Within SevenNet-l3i5 (machine-learned potential), C2InNb4Se (space group P-6m2, no. 187) is found to have an elastic stiffness coefficient c44 of 51.27 GPa, a Poisson's ratio (Hill) of 0.321, a polycrystalline longitudinal sound velocity of 5.269 km s⁻¹, a speed of sound (shear waves, polycrystal) of 2.708 km s⁻¹ and a Debye temperature (elastic) of 362.0 K. Within PET-OMat-S (machine-learned potential), AlMoNiTa (space group F-43m, no. 216) is found to have a cell volume per atom of 15 Å³ per atom.